Calculated properties

## MgZn3SSe3 [#8]
HSE06 hybrid DFT results
calculated band gap: 2.7 eV